DFT results

| Formula | Symmetry | System | Functional | Result |
|---|---|---|---|---|
| Co$_{2}$BaO$_{4}$ | P2$_{1}$/m, monoclinic | temperature: 300 | Boltzmann equation in PET-OMat, on a structure that the potential relaxed and DFT didn't | share of the lattice thermal conductivity that is tunnelling between modes at 300 K by the Boltzmann equation in a learned potential 3 %; share of the heat-carrying phonons' scattering that is by four-phonon collisions at 300 K by the Boltzmann equation in a learned potential 3 %; free path beyond which half of the heat is carried at 300 K by the Boltzmann equation in a learned potential 19.0 nm |
| BiSrCsO$_{3}$ | P6$_{3}$mc, hexagonal | temperature: 300 | Boltzmann equation in PET-MAD, on a structure that the potential relaxed and DFT didn't | share of the lattice thermal conductivity that is tunnelling between modes at 300 K by the Boltzmann equation in a learned potential 11 %; share of the heat-carrying phonons' scattering that is by four-phonon collisions at 300 K by the Boltzmann equation in a learned potential 10 %; free path beyond which half of the heat is carried at 300 K by the Boltzmann equation in a learned potential 11.4 nm |
| Na$_{2}$SiTeO$_{6}$ | P-31c, trigonal | temperature: 300 | Boltzmann equation in PET-MAD, on a structure that the potential relaxed and DFT didn't | share of the lattice thermal conductivity that is tunnelling between modes at 300 K by the Boltzmann equation in a learned potential 4 %; share of the heat-carrying phonons' scattering that is by four-phonon collisions at 300 K by the Boltzmann equation in a learned potential 6 %; free path beyond which half of the heat is carried at 300 K by the Boltzmann equation in a learned potential 26.8 nm |
| WMgPb$_{2}$O$_{6}$ | Pmn2$_{1}$, orthorhombic | temperature: 300 | Boltzmann equation in PET-MAD, on a structure that the potential relaxed and DFT didn't | share of the lattice thermal conductivity that is tunnelling between modes at 300 K by the Boltzmann equation in a learned potential 36 %; share of the heat-carrying phonons' scattering that is by four-phonon collisions at 300 K by the Boltzmann equation in a learned potential 12 %; free path beyond which half of the heat is carried at 300 K by the Boltzmann equation in a learned potential 3.2 nm |
| AcBrCl2 | Cmcm | temperature: 300 | Boltzmann equation in PET-MAD, on a structure that the potential relaxed and DFT didn't | share of the lattice thermal conductivity that is tunnelling between modes at 300 K by the Boltzmann equation in a learned potential 7 %; share of the heat-carrying phonons' scattering that is by four-phonon collisions at 300 K by the Boltzmann equation in a learned potential 13 %; free path beyond which half of the heat is carried at 300 K by the Boltzmann equation in a learned potential 13.5 nm |
| VCu$_{2}$LiS$_{4}$ | P-42m, tetragonal | temperature: 300 | Boltzmann equation in PET-MAD, on a structure that the potential relaxed and DFT didn't | share of the lattice thermal conductivity that is tunnelling between modes at 300 K by the Boltzmann equation in a learned potential 3 %; share of the heat-carrying phonons' scattering that is by four-phonon collisions at 300 K by the Boltzmann equation in a learned potential 18 %; free path beyond which half of the heat is carried at 300 K by the Boltzmann equation in a learned potential 32.4 nm |
| Cu$_{2}$LaTl$_{3}$S$_{4}$ | C2/m, monoclinic | temperature: 300 | Boltzmann equation in PET-MAD, on a structure that the potential relaxed and DFT didn't | share of the lattice thermal conductivity that is tunnelling between modes at 300 K by the Boltzmann equation in a learned potential 32 %; share of the heat-carrying phonons' scattering that is by four-phonon collisions at 300 K by the Boltzmann equation in a learned potential 22 %; free path beyond which half of the heat is carried at 300 K by the Boltzmann equation in a learned potential 2.2 nm |
| Pd$_{2}$CaLi$_{2}$O$_{4}$ | C2/m, monoclinic | temperature: 300 | Boltzmann equation in PET-MAD, on a structure that the potential relaxed and DFT didn't | share of the lattice thermal conductivity that is tunnelling between modes at 300 K by the Boltzmann equation in a learned potential 2 %; share of the heat-carrying phonons' scattering that is by four-phonon collisions at 300 K by the Boltzmann equation in a learned potential 6 %; free path beyond which half of the heat is carried at 300 K by the Boltzmann equation in a learned potential 25.2 nm |
| Pt$_{3}$Zn$_{2}$O$_{8}$ | R-3m, rhombohedral | temperature: 300 | Boltzmann equation in PET-MAD, on a structure that the potential relaxed and DFT didn't | share of the lattice thermal conductivity that is tunnelling between modes at 300 K by the Boltzmann equation in a learned potential 1 %; share of the heat-carrying phonons' scattering that is by four-phonon collisions at 300 K by the Boltzmann equation in a learned potential 7 %; free path beyond which half of the heat is carried at 300 K by the Boltzmann equation in a learned potential 161.4 nm |
| MoLu$_{6}$O$_{12}$ | R-3, rhombohedral | temperature: 300 | Boltzmann equation in PET-MAD, on a structure that the potential relaxed and DFT didn't | share of the lattice thermal conductivity that is tunnelling between modes at 300 K by the Boltzmann equation in a learned potential 17 %; share of the heat-carrying phonons' scattering that is by four-phonon collisions at 300 K by the Boltzmann equation in a learned potential 10 %; free path beyond which half of the heat is carried at 300 K by the Boltzmann equation in a learned potential 21.1 nm |
| La3HoO4Te2 | P4mm | temperature: 300 | Boltzmann equation in PET-OMat, on a structure that the potential relaxed and DFT didn't | share of the lattice thermal conductivity that is tunnelling between modes at 300 K by the Boltzmann equation in a learned potential 3 %; share of the heat-carrying phonons' scattering that is by four-phonon collisions at 300 K by the Boltzmann equation in a learned potential 8 %; free path beyond which half of the heat is carried at 300 K by the Boltzmann equation in a learned potential 16.0 nm |
| CrLi$_{2}$O$_{4}$ | I-4, tetragonal | temperature: 300 | Boltzmann equation in PET-MAD, on a structure that the potential relaxed and DFT didn't | share of the lattice thermal conductivity that is tunnelling between modes at 300 K by the Boltzmann equation in a learned potential 6 %; share of the heat-carrying phonons' scattering that is by four-phonon collisions at 300 K by the Boltzmann equation in a learned potential 16 %; free path beyond which half of the heat is carried at 300 K by the Boltzmann equation in a learned potential 17.3 nm |
| CuCsTeO$_{3}$ | C2/m, monoclinic | temperature: 300 | Boltzmann equation in PET-MAD, on a structure that the potential relaxed and DFT didn't | share of the lattice thermal conductivity that is tunnelling between modes at 300 K by the Boltzmann equation in a learned potential 21 %; share of the heat-carrying phonons' scattering that is by four-phonon collisions at 300 K by the Boltzmann equation in a learned potential 21 %; free path beyond which half of the heat is carried at 300 K by the Boltzmann equation in a learned potential 6.4 nm |
| La2GeBr2 | R-3m | temperature: 300 | Boltzmann equation in PET-MAD, on a structure that the potential relaxed and DFT didn't | share of the lattice thermal conductivity that is tunnelling between modes at 300 K by the Boltzmann equation in a learned potential 2 %; share of the heat-carrying phonons' scattering that is by four-phonon collisions at 300 K by the Boltzmann equation in a learned potential 8 %; free path beyond which half of the heat is carried at 300 K by the Boltzmann equation in a learned potential 23.4 nm |
| hexagonal delafossite ScCuO$_{2}$ | - | temperature: 300 | Boltzmann equation in PET-MAD, on a structure that the potential relaxed and DFT didn't | share of the lattice thermal conductivity that is tunnelling between modes at 300 K by the Boltzmann equation in a learned potential 1 %; share of the heat-carrying phonons' scattering that is by four-phonon collisions at 300 K by the Boltzmann equation in a learned potential 13 %; free path beyond which half of the heat is carried at 300 K by the Boltzmann equation in a learned potential 75.8 nm |
| Ca3Y2Sn3O12 | Ia-3d | temperature: 300 | Boltzmann equation in PET-MAD, on a structure that the potential relaxed and DFT didn't | share of the lattice thermal conductivity that is tunnelling between modes at 300 K by the Boltzmann equation in a learned potential 51 %; share of the heat-carrying phonons' scattering that is by four-phonon collisions at 300 K by the Boltzmann equation in a learned potential 6 %; free path beyond which half of the heat is carried at 300 K by the Boltzmann equation in a learned potential 9.3 nm; lattice thermal conductivity along a at 300 K by the Boltzmann equation in a learned potential 1.34 W/(m K); lattice thermal conductivity along b at 300 K by the Boltzmann equation in a learned potential 1.34 W/(m K); lattice thermal conductivity along c at 300 K by the Boltzmann equation in a learned potential 1.34 W/(m K) |
| PtBaF$_{6}$ | R-3, rhombohedral | temperature: 300 | Boltzmann equation in PET-MAD, on a structure that the potential relaxed and DFT didn't | share of the lattice thermal conductivity that is tunnelling between modes at 300 K by the Boltzmann equation in a learned potential 6 %; share of the heat-carrying phonons' scattering that is by four-phonon collisions at 300 K by the Boltzmann equation in a learned potential 17 %; free path beyond which half of the heat is carried at 300 K by the Boltzmann equation in a learned potential 11.2 nm |
| Rh$_{2}$S$_{3}$ | R-3c, rhombohedral | temperature: 300 | Boltzmann equation in PET-MAD, on a structure that the potential relaxed and DFT didn't | share of the lattice thermal conductivity that is tunnelling between modes at 300 K by the Boltzmann equation in a learned potential 1 %; share of the heat-carrying phonons' scattering that is by four-phonon collisions at 300 K by the Boltzmann equation in a learned potential 3 %; free path beyond which half of the heat is carried at 300 K by the Boltzmann equation in a learned potential 88.3 nm |
| CsBaSb | P63/mmc | temperature: 300 | Boltzmann equation in PET-MAD, on a structure that the potential relaxed and DFT didn't | share of the lattice thermal conductivity that is tunnelling between modes at 300 K by the Boltzmann equation in a learned potential 8 %; share of the heat-carrying phonons' scattering that is by four-phonon collisions at 300 K by the Boltzmann equation in a learned potential 14 %; free path beyond which half of the heat is carried at 300 K by the Boltzmann equation in a learned potential 9.5 nm |
| Al$_{3}$Rb$_{4}$Ge$_{3}$O$_{12}$Br | P-43n, cubic | temperature: 300 | Boltzmann equation in PET-MAD, on a structure that the potential relaxed and DFT didn't | share of the lattice thermal conductivity that is tunnelling between modes at 300 K by the Boltzmann equation in a learned potential 37 %; share of the heat-carrying phonons' scattering that is by four-phonon collisions at 300 K by the Boltzmann equation in a learned potential 11 %; free path beyond which half of the heat is carried at 300 K by the Boltzmann equation in a learned potential 6.1 nm |
| TaAlO$_{4}$ | P2$_{1}$/c, monoclinic | temperature: 300 | Boltzmann equation in PET-MAD, on a structure that the potential relaxed and DFT didn't | share of the lattice thermal conductivity that is tunnelling between modes at 300 K by the Boltzmann equation in a learned potential 6 %; share of the heat-carrying phonons' scattering that is by four-phonon collisions at 300 K by the Boltzmann equation in a learned potential 6 %; free path beyond which half of the heat is carried at 300 K by the Boltzmann equation in a learned potential 16.6 nm |
| ZnTiO3 | R3c | temperature: 300, grain: 20 | Boltzmann equation in PET-MAD, on a structure that the potential relaxed and DFT didn't | share of the lattice thermal conductivity that is tunnelling between modes at 300 K by the Boltzmann equation in a learned potential 12 %; share of the heat-carrying phonons' scattering that is by four-phonon collisions at 300 K by the Boltzmann equation in a learned potential 13 %; free path beyond which half of the heat is carried at 300 K by the Boltzmann equation in a learned potential 26.0 nm; mean lattice thermal conductivity in grains of 20 nm at 300 K by the Boltzmann equation in a learned potential 2.88 W/(m K) |
| Sm2VPO8 | Pc | temperature: 300 | Boltzmann equation in PET-OMat, on a structure that the potential relaxed and DFT didn't | share of the lattice thermal conductivity that is tunnelling between modes at 300 K by the Boltzmann equation in a learned potential 25 %; share of the heat-carrying phonons' scattering that is by four-phonon collisions at 300 K by the Boltzmann equation in a learned potential 8 %; free path beyond which half of the heat is carried at 300 K by the Boltzmann equation in a learned potential 11.2 nm; lattice thermal conductivity along a at 300 K by the Boltzmann equation in a learned potential 1.56 W/(m K); lattice thermal conductivity along b at 300 K by the Boltzmann equation in a learned potential 1.53 W/(m K); lattice thermal conductivity along c at 300 K by the Boltzmann equation in a learned potential 1.65 W/(m K) |
| ScBiS$_{3}$ | R-3, rhombohedral | temperature: 300 | Boltzmann equation in PET-MAD, on a structure that the potential relaxed and DFT didn't | share of the lattice thermal conductivity that is tunnelling between modes at 300 K by the Boltzmann equation in a learned potential 12 %; share of the heat-carrying phonons' scattering that is by four-phonon collisions at 300 K by the Boltzmann equation in a learned potential 8 %; free path beyond which half of the heat is carried at 300 K by the Boltzmann equation in a learned potential 30.1 nm |
| BiSrKO$_{3}$ | P3, trigonal | temperature: 300 | Boltzmann equation in PET-MAD, on a structure that the potential relaxed and DFT didn't | share of the lattice thermal conductivity that is tunnelling between modes at 300 K by the Boltzmann equation in a learned potential 23 %; share of the heat-carrying phonons' scattering that is by four-phonon collisions at 300 K by the Boltzmann equation in a learned potential 10 %; free path beyond which half of the heat is carried at 300 K by the Boltzmann equation in a learned potential 11.4 nm |
| LuNaGe | F-43m, cubic | temperature: 300, grain: 50 | Boltzmann equation in PET-OMat, on a structure that the potential relaxed and DFT didn't | share of the lattice thermal conductivity that is tunnelling between modes at 300 K by the Boltzmann equation in a learned potential 1 %; share of the heat-carrying phonons' scattering that is by four-phonon collisions at 300 K by the Boltzmann equation in a learned potential 6 %; free path beyond which half of the heat is carried at 300 K by the Boltzmann equation in a learned potential 271.7 nm; mean lattice thermal conductivity in grains of 50 nm at 300 K by the Boltzmann equation in a learned potential 1.83 W/(m K) |
| Th$_{2}$La$_{2}$O$_{4}$Te$_{3}$ | I4/mmm, tetragonal | temperature: 300 | Boltzmann equation in PET-MAD, on a structure that the potential relaxed and DFT didn't | share of the lattice thermal conductivity that is tunnelling between modes at 300 K by the Boltzmann equation in a learned potential 2 %; share of the heat-carrying phonons' scattering that is by four-phonon collisions at 300 K by the Boltzmann equation in a learned potential 6 %; free path beyond which half of the heat is carried at 300 K by the Boltzmann equation in a learned potential 28.0 nm |